Simulation summary

We ran PBE on vanadium(IV) oxide (VO2) [P42/nmc] and found that its largest atomic moment is 0.78 μB, its magnetisation is 0.27 T, its size of the spin polarisation at Fermi level is 99 % and its lead of parallel spins over the best other order is 1 meV per magnetic atom.
We ran PBE on ZrNbC2 [R-3m] and found that its volume is 12.1 Å³/atom.
When NaPaF6 [P42/m] is calculated with r2SCAN+rVV10, the volume is 13.6 Å³/atom.
When Gd2Ni2Al [Immm] is calculated with r2SCAN, the density is 8.05 g/cm³, the energy above competing phases is -12 meV/atom, the cohesive energy is 4.65 eV/atom and the states at Fermi level is 0.71 per eV per atom.